First-principles data

With HSE06 hybrid DFT, we obtain for BaLaAu4 (P6/mmm) a near-Fermi-level density of states (DOS, window half-width ≈ 0.2 eV) of 0.516 states/eV per atom.
With N12, we obtain for Zn₂Cd₃S₃Te₂ (#119) (remark: doubtful: it includes the strain energy of another functional's geometry) an E_f of -0.47 eV/atom.
Calculations on α-quartz germanium dioxide with HSEsol yield a theoretical bandgap energy of 5.34 eV. Experimentally, GeO2 (P3221) has a band gap of 6.6 eV (hexagonal, quartz type).
With r2SCAN meta-GGA, we obtain for a neutral In-on-Ba antisite defect in InPd₃Ba₂ (#166) (24-atom simulation cell) a near-Fermi-level density of states (DOS, window half-width ≈ 0.4 eV) of 0.478 states/eV per atom.